{"formula": "monoclinic AgInSn", "sg": "Cm", "case": "(010)-plane biaxial strain: -1%", "xc": "PBE", "remark": "doubtful", "maximum first-shell Ag–neighbour separation r_max [Å]": 3.130}
{"formula": "CaAg", "sg": "Cmcm", "case": "-0.5% biaxial strain in the (001) plane", "xc": "r2SCAN", "maximum first-shell Ag–neighbour separation r_max [Å]": 3.208, "lattice strain Δd/d0 of the (001) planes [%]": 0.460}